Simulation summary

[HSE03] Pt₇Mn [I4/mmm, No. 139], neutral O in an interstitial position, calculated in a cell of 32 atoms: density of states within about 0.4 eV of the Fermi energy = 0.764 states/eV per atom, spin polarisation near the Fermi level = -2.56 %, maximum site-projected spin moment = 4.393 μ_B
[r²SCAN] WTaSSe₃ [P3m1, No. 156], Bi-for-W substitution (next to 6 Se), 1 out of 6: density of states within about 0.4 eV of the Fermi energy = 0.420 states/eV per atom
[WC] SrGa4O7 [C2/c] (remark: doubtful: it includes the strain energy of another functional's geometry): formation enthalpy = -2.1 eV/atom
[GGA-PBEsol] CsHgInCl6 [P312]: formation enthalpy = -1.2 eV/atom
[HSE] ZnHg₂MgS₄ [R3m, No. 160], Ga-for-Zn substitution, 1 out of 4 (remark: doubtful: it includes the strain energy of another functional's geometry): energy of substitution = 1.3 eV
[r²SCAN] Co4Ni3 [P63/m]: lattice parameter along the a axis = 6.551 angstrom, unit cell dimension c = 3.990 angstrom
[rVV10] TaSnTiS₆ [Cm, No. 8], ultrathin sheet, 2 ML: work function φ = 5.8 eV
[r²SCAN+rVV10] Sn₂NiBa [R-3m, No. 166]: density of states within about 0.2 eV of the Fermi energy = 0.410 states/eV per atom, mean Fermi velocity ⟨vF⟩ = 6.029 10⁵ m/s